Computed values

We ran HSE06+D3 on hexagonal ordered W0.25Mo0.75Se2 [P-6m2] and found that its mean electron effective mass is 0.52 m_e.

We ran LAK on cubic Mg-Ta-Co compound MgTaCo2 [Fm-3m] and found that its volume is 14.2 Å³/atom.

We ran PBEsol+DMFT on orthorhombic Ta-Ti-Co-Al compound TaTiCo3Al3 [Pmm2] and found that its largest lasting moment of a d shell in the paramagnet is 0.296 μB, its largest instantaneous moment of a d shell is 1.643 μB and its mass enhancement of the quasiparticles is 1.377.

We ran PBEsol on rhombohedral Ta-Co-Cu-Al compound Ta2CoCuAl4 [R-3m] and found that its calculated band gap is 0.00 eV.

We ran r2SCAN on cubic vanadium cobalt antimonide VCoSb [F-43m] (↑↑↓↓ spin order) and found that its largest spin moment on one atom is 1.484 μB and its energy relative to the parallel start is 32.82 meV per V atom.

We ran PBEsol on orthorhombic ordered In0.75Ga0.25As [Amm2] (+3% (001) biaxial strain) and found that its lattice constant a is 4.362 Å, its lattice constant b is 10.77 Å, its lattice constant c is 9.929 Å, its density is 5.082 g/cm³, its mean distance to the nearest neighbour is 2.583 Å and its shortest distance from As to its first shell of neighbours is 2.524 Å.

When orthorhombic Mo-Pt compound Mo3Pt5 [Pmm2] (uniaxial [100] strain of +1.2%) is calculated with HSE06, the calculated band gap is 0.00 eV.

When orthorhombic Hf-Pb compound Hf5Pb [Cmmm] (same cell size and shape as Nb5Pb) is calculated with HSEsol, the calculated band gap is 0.00 eV.

When tetragonal GeTe2 [I4/mcm] is calculated with MACE-MPA-0 (machine-learned potential), the formation energy is 0.02 eV/atom.

We ran r2SCAN on Pt7Al [Fm-3m] and found that its formation energy is -0.35 eV/atom.

When tetragonal Cr-Pt-Au compound CrPt9Au2 [P4/mmm] is calculated with r2SCAN (remark: doubtful), the lowest optical phonon at the zone centre (negative if imaginary) is 46.54 cm⁻¹.

We ran r2SCAN on Ti3Pd4 [I4/mmm] and found that its formation energy is -0.59 eV/atom.

When Sn3SSe2Te3 [P3m1] is calculated with LDA (remark: doubtful: it includes the strain energy of another functional's geometry), the formation energy is -0.18 eV/atom.

When monoclinic YSeS [Cm] is calculated with PBEsol, the static dielectric constant is 13.0.

When SrCaAu2Sn2 [P-3m1] is calculated with OFR2, the formation energy is -0.74 eV/atom.

We ran r2SCAN on monoclinic Ag-Pd-Sn compound Ag3Pd2Sn [C2] (10 GPa) and found that its density of states within about 0.2 eV of the Fermi level is 0.304 states/eV per atom.

We ran AM05 on cubic platinum palladium silicide PtPdSi2 [Fm-3m] and found that its density of states within about 0.2 eV of the Fermi level is 0.307 states/eV per atom and its mean Fermi velocity is 9.365 10⁵ m/s.

When tetragonal lanthanum manganese oxide La2MnO4 [I4/mmm] is calculated with AM05 (remark: doubtful: it includes the strain energy of another functional's geometry), the formation energy is -2.70 eV/atom.

We ran PET-MAD-S 1.6 (machine-learned potential) on trigonal lithium calcium lutetium fluoride LiCaLuF6 [P3] and found that its formation energy is -4.08 eV/atom.

We ran vdW-DF3-opt1 on PbS [Pm-3m] (at 6 GPa) and found that its mean Fermi velocity is 5.582 10⁵ m/s.

When Co3NiIn12 [Amm2] (at 6 GPa) is calculated with r2SCAN, the lattice constant a is 6.891 Å, the lattice constant b is 9.483 Å, the lattice constant c is 9.472 Å, the density is 8.656 g/cm³, the mean distance to the nearest neighbour is 2.556 Å and the shortest distance from Co to its first shell of neighbours is 2.551 Å.

When tetragonal Hf-Zr-Zn-Ga compound HfZrZn2Ga4 [I4/mmm] (+0.5% (110) biaxial strain) is calculated with PBEsol, the volume is 16.2 Å³/atom.

We ran HSE06@PBE on PbMgS2 [P3m1] and found that its calculated band gap is 1.83 eV.

We ran PBEsol on tetragonal hafnium iron boride HfFe2B2 [I4/mmm] (+1.5% (001) biaxial strain) and found that its net magnetic moment is 0.00 μB/atom.

We ran PET-OMat-S (machine-learned potential) on Ta2Nb2VN5 [P-6m2] and found that its volume is 10.6 Å³/atom.

We ran PBEsol on monoclinic Ca3Zn2CdS3Se3 [Cm] and found that its formation energy is -1.24 eV/atom.

We ran MS-PBEl on tetragonal scandium nickel aluminum silicide Sc2Ni4AlSi3 [P-4m2] (under +2.25% shear between [110] and [001]) and found that its calculated band gap is 0.00 eV.

We ran r2SCAN+rVV10 on trigonal ZrSeTe [P3m1] (+2.4% (0001) biaxial strain) and found that its volume is 29.3 Å³/atom.

When hexagonal Sc-Ni-Ga compound ScNiGa [P-62m] (uniaxial [1-100] strain of -1.5%) is calculated with PBEsol (remark: doubtful), the density of states within about 0.2 eV of the Fermi level is 0.709 states/eV per atom and the energy relative to the unstrained cell is 1.193 meV/atom.

We ran PBEsol on trigonal CaTiN2O8 [P-3] and found that its bulk modulus is 74 GPa.

When monoclinic lead tungsten nitride Pb2W2N5 [C2/m] is calculated with vdW-DF-cx, the density of states within about 0.2 eV of the Fermi level is 0.369 states/eV per atom.

We ran PET-OMat-S (machine-learned potential) on tetragonal beryllium cadmium zinc selenide Be2CdZnSe4 [I-42m] and found that its bulk modulus is 60 GPa.